DFT-PBE gives a C_Al (q = 0) center in TiNbAlC (No. 164) (cell size N_atoms = 32) an average outward displacement of the defect's nearest neighbors of -0.005 Å and a largest displacement of a host atom of 0.115 Å.
DFT-PBE gives a V_Se (q = 0) center in rock-salt lanthanum monoselenide (No. 225) (cell size N_atoms = 32) an average outward displacement of the defect's nearest neighbors of 0.020 Å and a largest displacement of a host atom of 0.020 Å.